Computed values

Compound & Space group & System & Method & Remark & Result & experimental value \\
\hline
BaPRb & F-43m & lattice parameters set to KBaP values & PBEsol & - & strong-absorption onset (α = 10 μm⁻¹) 1.897 eV; reflectance R at λ = 589 nm 32.58 %; index of refraction at 589 nm 3.470; imaginary part of the refractive index at 589 nm 0.779; index of refraction at 193 nm 1.688; imaginary part of the refractive index at 193 nm 1.524 & - \\
borazine (BH2N) & - & at 1 GPa & LDA & - & hole effective mass m_h* harmonically averaged over directions 8.345 m_e & - \\
Cr5NiSe8 & P2/m & - & PET-OMat-S (machine-learned potential) & without LO-TO splitting & highest Γ-point phonon frequency 266 1/cm & - \\
CaH6LuNa & P-6 & (11-20) in-plane biaxial strain of +1.6%, no out-of-plane cell relaxation & r2SCAN+rVV10 & - & calculated min. direct gap 4.050 eV & - \\
spinel GeNi2O4 & - & - & LAK & doubtful: it includes the strain energy of another functional's geometry & formation energy per atom -1.72 eV atom⁻¹ & - \\
Ga5Gd3O12 garnet & - & - & HSE06 & - & calculated band-gap energy 5.07 eV & band gap = 5.7 eV (garnet, 298 K) \\
S6SeTeW4 & Pm & - & r2SCAN+D3(BJ) & - & formation energy per atom -0.79 eV atom⁻¹ & - \\
YAgSn & P63mc & - & PBEsol & - & mean atomic volume 22.9 Å³ per atom & - \\